{"compound": "Au2NiLa", "space_group": "#63", "system": "(0 0 1) slab, 11.2 Å thick", "method": "r2SCAN+rVV10", "DOS within ~0.2 eV of EF [states/eV per atom]": 0.422}
{"compound": "In3Se2S2", "space_group": "#12", "system": "(0 1 0) slab, 5.8 Å thick", "method": "HSE06", "DOS within ~0.2 eV of EF [states/eV per atom]": 0.201}
{"compound": "Cu3Au", "space_group": "#139", "system": "(1 0 0) slab, 5.6 Å thick", "method": "r2SCAN+SOC", "remark": "doubtful", "DOS within ~0.2 eV of EF [states/eV per atom]": 0.284}
{"compound": "InAg5Sr", "system": "thin (100)-oriented layer, approximately 7 Å thick, with Li on the outermost Ag sites", "method": "HSEsol+SOC", "DOS within ~0.2 eV of EF [states/eV per atom]": 0.387}
{"compound": "MnScSi", "system": "thin (100)-oriented layer, about 8 Å thick, orientation given in the ordered crystal's axes, with chromium in place of the outermost manganese", "method": "r²SCAN", "DOS within ~0.2 eV of EF [states/eV per atom]": 0.655, "spin polarization near EF [%]": 18.85, "maximum spin magnetic moment on a single atom [μ_B]": 3.125}
{"compound": "Ni2PdP", "system": "thin (010)-oriented layer, about 8 Å thick, orientation given in the ordered crystal's axes, with platinum in place of the outermost palladium", "method": "OFR2", "DOS within ~0.2 eV of EF [states/eV per atom]": 0.624}
{"compound": "CaSrSi4", "space_group": "#119", "system": "(1 0 0) slab, 6.5 Å thick", "method": "HSE06", "DOS within ~0.2 eV of EF [states/eV per atom]": 0.332}
{"compound": "La5Ir2Zn5", "system": "(100) film, about 12 Å thick (on the ordered crystal's own axes), with Sc for the outermost La", "method": "HSE06", "DOS within ~0.2 eV of EF [states/eV per atom]": 0.671}
{"compound": "MoRh4Pt4", "space_group": "I4/mmm", "system": "(100) surface, 4.1 Å film", "method": "MS-B86bl", "DOS within ~0.2 eV of EF [states/eV per atom]": 1.771}
{"compound": "LaMn2SiN", "space_group": "Cmcm", "system": "(100) surface, 7.6 Å film", "method": "GGA-PBEsol", "remark": "not the ground state", "DOS within ~0.2 eV of EF [states/eV per atom]": 0.702, "spin polarization near EF [%]": 0.15, "maximum spin magnetic moment on a single atom [μ_B]": 2.142}
{"compound": "TiTa2NbC4", "space_group": "I-4m2", "system": "(100) surface, 6.6 Å film", "method": "r²SCAN", "DOS within ~0.2 eV of EF [states/eV per atom]": 0.306}
{"compound": "Sc4SbTe3", "space_group": "I4/mmm", "system": "(100) surface, 11.6 Å film", "method": "HSE06", "DOS within ~0.2 eV of EF [states/eV per atom]": 0.498}